Computed values

Formula	Symmetry	Case	Method	Remark	Work function [eV]
NbP	I41md	free-standing 0.42 nm diameter [110] nanowire, 4 atoms per repeat, as Nb2P2	PBEsol on rescaled r²SCAN geometries	this method missed its lab check on elements' work functions; the relaxation wasn't fully converged	4.45